Simulation summary

NaAgO2 (space group Pmmm) / evGW@r²SCAN / computed E_gap 2.7 eV
AgNi2VS4 (space group P-42m) / N12 / computed E_gap 0.0 eV
Sc4N2Te3 (space group Pnma), +3% uniaxial strain along [100] / hybrid DFT (HSE06) / computed E_gap 1.6 eV
ordered SnS0.5Se1.5 (space group Cm, no. 8), keeping the Ge2SSe3 lattice / DFT (LDA) / computed E_gap 1.1 eV
lanthanum iridium germanide La4Ir3Ge (space group Pmm2, no. 25), pressurized to 3 GPa / SCAN+rVV10 / computed E_gap 0.0 eV
HfSn2PtS8 (space group P3m1), +1.2% biaxial strain in the (0001) plane / hybrid DFT (HSE06) / computed E_gap 1.5 eV
Rb2TeCl4Br2 (space group I4/mmm, no. 139), [110] axis strained uniaxially by -1.6% / RS-DDH / computed E_gap 3.9 eV
Cu-Fe-Bi compound CuFeBi (space group P4/nmm, no. 129), [001] axis strained uniaxially by +0.8% / vdW-DF-C09 / computed E_gap 0.0 eV